DFT-r2SCAN predicts that Nb<sub>3</sub>V<sub>3</sub>Sb<sub>2</sub> (Pmm2) has an elastic stiffness C11 of 364 GPa, an elastic stiffness C12 of 100 GPa, an elastic stiffness C13 of 95.2 GPa, an elastic stiffness C22 of 300 GPa, an elastic stiffness C23 of 114 GPa and an elastic stiffness C33 of 331 GPa.
r2SCAN+rVV10 predicts that Ba<sub>3</sub>B<sub>2</sub>Se<sub>6</sub> (C2/m) has a band gap pressure coefficient of -147 meV/GPa, a calculated volume deformation potential of the band gap a<sub>V</sub> of 4.18 eV, a calculated direct band gap deformation potential ∂E<sub>g</sub>,dir/∂ln V of 1.04 eV and a bulk modulus (K) of 28.4 GPa.
DFT-HSE06 gives Ba<sub>4</sub>FeTi<sub>2</sub>O<sub>10</sub> (Cmce) a calculated minimum vertical gap between the valence and conduction bands of 3.55 eV.
r2SCAN+rVV10 predicts that Cs<sub>2</sub>Mg<sub>2</sub>SnTe<sub>4</sub> (C2/m) has an atomic volume of 38 Å3/atom.
DFT-r2SCAN gives BaAgAl (C2/m) an elastic stiffness C46 of -1.8 GPa.
DFT-r2SCAN gives Y<sub>4</sub>NiAl (P2<sub>1</sub>/m) a closest Y–Ni contact distance of 2.60 angstrom and a closest Y–Al contact distance of 3.03 angstrom.
r2SCAN+rVV10 predicts that Rh<sub>3</sub>Bi<sub>14</sub> (Fddd) has an E<sub>f</sub> of -0.1 eV/atom.
DFT-r2SCAN gives MnPd2Cu (Fm-3m) a bulk modulus B of 155 GPa.